Computed values

Formula & Space group & Theory & Remark & E_form [eV per atom] \\
\hline
VNb2W3 & P4/mmm & MACE-MPA-0 (machine-learned potential) & - & 0.0 \\
orthorhombic ordered Hf0.5Ti0.5GeO4 & Cmm2, no. 35 & LDA & doubtful: it includes the strain energy of another functional's geometry & -2.8 \\
Zr3PtAl3Si2 & P-62m & PET-OMat-S (machine-learned potential) & - & -0.8 \\
tetragonal ordered NaAl0.5Ga0.5Se2 & I-42m, no. 121 & WC & - & -0.9 \\